Zr2CN (space group P4/mmm, No. 123), neutral C antisite on the N site (CN), 32-atom cell | DFT-PBEsol | mean outward relaxation of the nearest neighbours around the defect: -0.009 Å | largest host-atom relaxation distance: 0.012 Å
MoWS4 (space group P-6m2), neutral S vacancy (next to 3 Mo), under +1.6% of biaxial strain in the (0001) plane, 24-atom cell | rev-vdW-DF2 | mean outward relaxation of the nearest neighbours around the defect: -0.020 Å | largest host-atom relaxation distance: 0.043 Å
CoNiSi4 (space group R-3m, No. 166), neutral vacancy on the Si sublattice (VSi) (10-fold site), 24-atom cell | DFT-PBEsol | mean outward relaxation of the nearest neighbours around the defect: -0.003 Å | largest host-atom relaxation distance: 0.021 Å
ordered In0.5Al0.5P0.5As0.5 (space group P3m1, No. 156), neutral vacancy on the As sublattice (VAs) (next to 3 Al and 1 In), 36-atom cell | DFT (r2SCAN) | mean outward relaxation of the nearest neighbours around the defect: -0.224 Å | largest host-atom relaxation distance: 0.759 Å
Mg3FeF8 (space group Cmmm), neutral F vacancy (site 1 of 3), 24-atom cell | DFT-PBEsol | mean outward relaxation of the nearest neighbours around the defect: -0.032 Å | largest host-atom relaxation distance: 0.190 Å
L12 Pd3Pt (space group Pm-3m), neutral Pd vacancy, 32-atom cell | DFT-PBE | mean outward relaxation of the nearest neighbours around the defect: -0.053 Å | largest host-atom relaxation distance: 0.073 Å
ordered Mg0.5Zn0.5Se (space group P63mc, No. 186), neutral vacancy on the Mg sublattice (VMg), 32-atom cell | DFT-PBE | mean outward relaxation of the nearest neighbours around the defect: -0.049 Å | largest host-atom relaxation distance: 0.069 Å
YAl2N3 (space group P-3m1, No. 164), neutral N antisite on the Al site (NAl), 24-atom cell | DFT-PBE | mean outward relaxation of the nearest neighbours around the defect: -0.024 Å | largest host-atom relaxation distance: 0.240 Å
inverse Heusler Mn2RuSi (space group F-43m, No. 216), neutral vacancy on the Mn sublattice (VMn) (next to 4 Mn and 4 Si), 32-atom cell | DFT-PBEsol (remark: doubtful) | mean outward relaxation of the nearest neighbours around the defect: -0.066 Å | largest host-atom relaxation distance: 0.068 Å
PtPBr (space group P3m1, No. 156), neutral vacancy on the P sublattice (VP), 27-atom cell | rev-vdW-DF2 | mean outward relaxation of the nearest neighbours around the defect: 0.042 Å | largest host-atom relaxation distance: 0.233 Å
NaCl-type InTe, neutral vacancy on the Te sublattice (VTe), 32-atom cell | DFT (r2SCAN) | mean outward relaxation of the nearest neighbours around the defect: -0.273 Å | largest host-atom relaxation distance: 1.395 Å
AuAlO2 (space group R-3m), neutral Au vacancy, 28-atom cell | DFT-PBEsol | mean outward relaxation of the nearest neighbours around the defect: 0.074 Å | largest host-atom relaxation distance: 0.074 Å
GaBP2 (space group R3m, No. 160), neutral Ga antisite on the P site (GaP) (next to 3 B and 1 Ga), under +1.6% of biaxial strain in the (0001) plane ({111} on the underlying cubic axes), 28-atom cell | DFT-PBE | mean outward relaxation of the nearest neighbours around the defect: 0.114 Å | largest host-atom relaxation distance: 0.158 Å
ordered Ga0.5Al0.5As (space group Cm, No. 8), neutral vacancy on the As sublattice (VAs) (site 1 of 8), 32-atom cell | DFT-PBEsol | mean outward relaxation of the nearest neighbours around the defect: -0.186 Å | largest host-atom relaxation distance: 0.553 Å
bridgmanite (MgSiO3) (space group Pnma), neutral Si vacancy, 40-atom cell | DFT (LDA) | mean outward relaxation of the nearest neighbours around the defect: 0.153 Å | largest host-atom relaxation distance: 0.297 Å
CsCl-type CoFe, neutral vacancy on the Co sublattice (VCo), 32-atom cell | DFT-PBE | mean outward relaxation of the nearest neighbours around the defect: -0.078 Å | largest host-atom relaxation distance: 0.078 Å